| crystal | symmetry | system | functional | (ρ₀λ)_a, constant mean free path [×10⁻¹⁶ Ω m²] | (ρ₀λ)_c, constant mean free path [×10⁻¹⁶ Ω m²] | resistivity scaling figure of merit ρλ (constant-λ approximation, from orientation-averaged σ) [×10⁻¹⁶ Ω m²] |
|---|---|---|---|---|---|---|
| NiGa₅ | I4/mcm, no. 140 | cell and coordinates from the r²SCAN meta-GGA | GGA-PBEsol | 25.2 | 10.4 | 17.1 |